Simulation summary

1. initially bare TiN(100), then modified (N replaced by 2 O: 11.2 per nm²), recoil ejection of O from the surface, kick along the outward normal to the O atom, which has 2 O-Ti bonds to the surface and lies 0.08 Å below the highest atom, 0.71 nm² cell at 0 K: r²SCAN molecular dynamics (remark: not checked against measurements) recoil energy threshold 11.0 eV, recoil-threshold to frozen-atom-removal energy ratio 1.20
2. initially bare cubic TaN(100), then modified (added O: 10.4 per nm²), recoil ejection of O from the surface, outward normal impulse on an outermost oxygen atom bound to the surface via 2 tantalum neighbors, 0.77 nm² simulation cell at 0 K: r²SCAN molecular dynamics (remark: not checked against measurements) recoil energy threshold 9.36 eV, recoil-threshold to frozen-atom-removal energy ratio 1.07
3. α-quartz SiO2(0001) with 9.7 geminal silanols per nm², then modified (OH replaced by Cl: 9.7 per nm²), recoil ejection of SiCl3 from the surface, kick along the outward normal to the group SiCl3 as a whole, which has 1 Si-O bond to the surface and whose Si lies 1.94 Å below the highest atom, 1.44 nm² cell at 0 K: r²SCAN molecular dynamics (remark: not checked against measurements; it probably has to squeeze past another atom; the threshold for a recoil of one of its atoms alone could be quite different) recoil energy threshold 15.2 eV, recoil-threshold to frozen-atom-removal energy ratio 2.83
4. F/Al(110) at a coverage of 2.2 atoms/nm², recoil ejection of F from the surface, 0.90 nm² slab at 0 K, outermost F launched along the outward normal, 1 bond to substrate Al: r²SCAN molecular dynamics (remark: this method missed its lab check on differences between elements' cohesive energies) recoil energy threshold 6.65 eV, recoil-threshold to frozen-atom-removal energy ratio 1.21
5. clean (10-10) surface of AlN, recoil ejection of Al from the surface, PKA: Al, 3 Al-N bonds to the surface, depth 0.21 Å below the highest atom, polar angle 25° from the outward normal, random unblocked azimuth, 0.93 nm² cell, 0 K: r²SCAN molecular dynamics (remark: not checked against measurements; a weaker kick sends it skimming sideways, and might free it in the end) recoil energy threshold 15.1 eV, recoil-threshold to frozen-atom-removal energy ratio 1.29
6. reconstructed a-InGaZnO4 surface with OH, recoil ejection of Ga from the surface, PKA: Ga with 4 Ga–O bonds to the surface, depth from topmost atom: 1.74 Å, direction: outward normal, cell: 1.16 nm², temperature: 0 K: r²SCAN molecular dynamics (remark: not checked against measurements; a learned potential made the glass) recoil energy threshold 16.0 eV, recoil-threshold to frozen-atom-removal energy ratio 1.39
7. clean Ge(100)-p(2×2) buckled-dimer surface after addition of 12.5 Cl atoms per nm², recoil ejection of Cl from the surface, 1.28 nm² slab at 0 K, outermost Cl launched along the outward normal, 1 bond to substrate Ge: r²SCAN molecular dynamics (remark: this method missed its lab check on differences between elements' cohesive energies) recoil energy threshold 4.55 eV, recoil-threshold to frozen-atom-removal energy ratio 1.28
8. F/Mo(110) at a coverage of 3.6 atoms/nm², recoil ejection of Mo from the surface, outward normal kick, Mo site with 10 Mo-Mo and 1 Mo-F bonds to the surface, 1.43 Å down from the uppermost atom, 0.84 nm² surface cell at 0 K: r²SCAN molecular dynamics (remark: this method missed its lab check on differences between elements' cohesive energies; it probably has to squeeze past another atom) recoil energy threshold 8.11 eV, recoil-threshold to frozen-atom-removal energy ratio 1.13